compound & space group & functional & mean atomic volume [Å³ per atom] \\
\hline
ScZrAl & P4/nmm, #129 & optB86b-vdW & 21 \\